Simulation summary

LiYB12 in No. 225 by r2SCAN → volume 9.9 Å³ per atom
Cu4Mg2V6O21 in P1 by derived from displacements and Berry phases for the dielectric response (r2SCAN+U) → lowest polar vibration 88 cm⁻¹
AcNiZn2 in No. 63 by r2SCAN → resistivity times mean free path 16.4 10⁻¹⁶ Ω m², resistivity times mean free path, along the best axis 11.6 10⁻¹⁶ Ω m², resistivity times mean free path, along the worst axis 27.6 10⁻¹⁶ Ω m², spin polarisation of the current, negative for the minority spin 0.00 %
hafnium triselenide in No. 11 by r2SCAN+rVV10 → computed least direct gap 0.82 eV